Within DFT-r2SCAN, Ca₂HgO₂I₂ in C2/m is found to have an average nearest-neighbor distance at the 18-coordinate I site of 3.780 angstrom.